Calculated properties

crystal, case, theory, remark, initial-state Ga 1s core-level shift (CLS) from the mean Ga binding energy in the defect-free film [eV], "Ga 1s binding energy shift without final-state effects, relative to the same atom in the absence of the defect [eV]"
"InGaZnO₄ (amorphous, low density, 5.53 g/cm³)", "Ga atom (bonded to 4 O; 2.81 Å from the defect) at interstitial H (charge +1; as a hydroxyl; nearest metals Ga at 2.4 Å, In at 2.7 Å, Ga at 2.8 Å, Zn at 2.9 Å and Ga at 2.9 Å)", r2SCAN, "not checked against measurements; a learned potential made the glass; without the cell's charged background, about 0.2 eV higher per unit of positive charge; with the core hole its sign may differ", -0.22, 0.09